First-principles data

Within DD-PBE0 on HSE06 geometries, the Si_Hf–O_i complex in ordered Hf0.5Zr0.5O2 (space group Pc, #7) (polar orthorhombic phase, Hf and Zr in alternate (001) planes, charge -1, spin 1/2, about C1 symmetry, nucleus: Zr with 8 O at 2.13 to 2.45 Å, 2.29 Å from the atom with the most spin) (remark: this charge is never the stable one; the isotropic part is numerically unsure by about 3 MHz; the isotropic part lacks core polarization) is found to have an isotropic component of the ⁹¹Zr hyperfine tensor of 9.97 MHz.

Within DD-PBE0 on HSE06 geometries, the La_Zr–Nb_Zr complex in monoclinic O2Zr (space group P21/c, #14) (charge +1, spin 1/2, about C1 symmetry, nucleus: Zr with 7 O at 2.03 to 2.32 Å, 2.23 Å from the atom with the most spin) (remark: a lower, rearranged state exists; the isotropic part is numerically unsure by about 3 MHz; the isotropic part lacks core polarization) is found to have an isotropic component of the ⁹¹Zr hyperfine tensor of -4.88 MHz.